DFT results

Crystal, Space group, Theory, Average volume per atom [Å³/atom]
tetragonal MnCoNi2, No. 123, r2SCAN, 11